First-principles data

Q: What does PBE give for a (11-20)-oriented SnSi₄C₃Ge₂ surface (R3m) (7.0 Å thick layer)?
A: The work function φ is 4.5 eV.

Task: estimate the PBE result for a (001)-oriented intermetallic NbW surface (P2₁/m) (10.6 Å thick layer).
Answer: work function φ 3.7 eV

Task: estimate the PBE result for the (100) facet of titanium nickel germanide (TiNiGe₂) (Pmn2₁) (7.7 Å thick layer).
Answer: work function φ 4.1 eV

Q: What does PBEsol give for the P_Se defect in a sheet of FeSe (ferrous selenide) (P doping level: 5.56%) (remark: doubtful)?
A: The work function φ is 4.4 eV.

Task: estimate the PBE result for the (10-10) surface of WVN2 (P-3m1) (7.3 Å film).
Answer: work function φ 4.5 eV

Task: estimate the LDA result for the (10-10) surface of TiCoSi (P-62m) (15.5 Å film).
Answer: work function φ 4.0 eV

Task: estimate the PBEsol result for the P_O defect in a sheet of WO₂ (tungsten dioxide) (P doping level: 7.14%) (remark: doubtful).
Answer: work function φ 6.9 eV

Task: estimate the PBEsol result for a (110)-oriented L10 CoPt surface (P4/mmm) (5.6 Å thick layer).
Answer: work function φ 5.2 eV

Task: estimate the LDA result for the (100) surface of α-CuV2O6 (P-1) (6.7 Å film).
Answer: work function φ 6.5 eV

Task: estimate the LDA result for a (110)-oriented intermetallic Ni₃Sn₄ surface (C2/m) (3.8 Å thick layer).
Answer: work function φ 4.6 eV

Q: What does PBE give for a (111)-oriented intermetallic PtIn₂ surface (Fm-3m) (3.7 Å thick layer)?
A: The work function φ is 3.8 eV.

Task: estimate the optB88-vdW result for the (100) surface of WMoSi4 (C2/m) (3.9 Å film).
Answer: work function φ 4.6 eV